DFT results

AlBN2 in Cm, -1% biaxial strain in the (001) plane; DFT (PBE); electron effective mass: 0.77 m_e
LuAl2BO6 in R32; DFT (PBEsol); electron effective mass: 0.43 m_e
CuTaS3 in Pnma, -2.25% uniaxial strain along [001]; DFT (PBEsol); electron effective mass: 0.81 m_e
ordered In0.25Ga0.75Se in P3m1, +1% isotropic strain within the (0001) plane; PBE+D3(BJ); electron effective mass: 0.08 m_e
Mg2GeSiO6 in R3, +0.5% isotropic strain within the (0001) plane; DFT (PBEsol); electron effective mass: 0.39 m_e
AlB3N3P in Imm2, at 1.5 GPa; GFN1-xTB (tight binding); electron effective mass: 0.87 m_e
SnSi5C6 in Cm; DFT (PBE); electron effective mass: 0.30 m_e
Na3NbO8 in I-42m; DFT (PBEsol); electron effective mass: 2.19 m_e